{"formula": "CaMg5Ga2", "sg": "Immm", "xc": "TM", "remark": "doubtful: it includes the strain energy of another functional's geometry", "ΔHf [eV atom⁻¹]": -0.17}
{"formula": "TaRhNi2", "sg": "P4/mmm", "xc": "DFT (r2SCAN)", "ΔHf [eV atom⁻¹]": -0.44}
{"formula": "IrCoNiSi6", "sg": "Imm2", "xc": "MACE-MPA-0 (machine-learned potential)", "ΔHf [eV atom⁻¹]": -0.46}
{"formula": "Hf3NbN", "sg": "Pm-3m", "xc": "RPA@r2SCAN", "ΔHf [eV atom⁻¹]": -0.70}